Calculated properties

MgZnTi2O6 in R3 by r²SCAN -> mass per unit volume 4.55 g/cm3, E_compound − E_competing phases 4 meV per atom, crystal binding energy relative to isolated atoms 5.91 eV/atom
Ba2PdCu in P63/mmc by vdW-DF3-opt2 -> mass per unit volume 5.21 g/cm3, E_compound − E_competing phases 16 meV per atom, electronic DOS g(EF) 1.05 per eV per atom